DFT results

We ran r2SCAN with HSE06 band edges on Na on the B site (Na_B) in Al7 B1 N8 [No. 8] (remark: further charges may be stable) and found that its double acceptor level (2−/−) above E_v is 1.72 eV and its double acceptor level (2−/−) below E_c is 3.36 eV.
When a randomly mixed alloy of Ni0.031Sr0.969O [No. 225] is calculated with DFT-HSE06, the computed energy gap is 4.2 eV.
We ran DFT-r2SCAN on the (001) facet of stannite-type Cu2ZnSnS4 (top layer half a layer of Cu, then 2 S, from the bulk band edges) and found that its conduction band minimum below the vacuum level is 4.5 eV.
When K on the Ba site (K_Ba) in Ba1 Mo1 O6 Se1 [No. 14] is calculated with r2SCAN with HSE06 band edges, the zero-phonon energy for electron capture at a centre of charge 0 is 3.34 eV, the Franck–Condon shift for electron capture at charge 0 is 1.24 eV, the mean phonon energy ħω for electron capture at q = 0 is 62 meV, the Huang–Rhys factor S (lower bound, electron capture, q = 0) is 20.1, the classical barrier for electron capture by multiphonon emission at a center of charge 0 is 0.89 eV and the PL peak position for radiative electron capture by the 0 charge state is 2.10 eV.
We ran DFT-HSE06 on the F–vacancy complex (F_O–V_O) in O4 Si1 Zr1 [No. 141] (remark: shallow levels aren't counted) and found that its max. stable charge state is 3 e and its lowest stable q is -2 e.
We ran DFT-r2SCAN on a randomly mixed alloy of Co21GaTiB6 [No. 225] and found that its ΔE_f is -0.2 eV/atom.
We ran RPA+ on r2SCAN's orbitals on diffusion of interstitial Sn in monoclinic HfO2 (q = 0) (remark: this method missed its lab check) and found that its migration barrier along [1 0 1] is 2.26 eV.
When the (0001) surface of BiSiTe3 [P-31m] (ending in 3 Te over Si, from the bulk band edges) is calculated with r2SCAN+rVV10, the ionization energy is 5.0 eV.
We ran DFT-r2SCAN on the (001) surface of Hf(SeO3)2 [P21/c] (ending in Se (out of SeO) over O, O (out of SeO) and O) and found that its computed electronic band gap of the surface is 4.66 eV.
When diffusion of interstitial Ag in wurtzite ZnO (q = +1) is calculated with DFT-HSE06, the migration barrier within the (0 0 1) plane is 0.41 eV.
When Ag2 F1 O3 P1 [No. 15] is calculated with r2SCAN with HSE06 band edges (remark: only lower bounds), the Fermi-level limit for hole doping measured upward from the top of the valence band is 0.33 eV and the n-type doping limit below the CBM is 0.73 eV.
We ran r2SCAN+rVV10 on the (103) facet of Ce2Sb (cerium antimonide) [No. 139] (top layer Sb, then Ce) and found that its WF is 3.6 eV.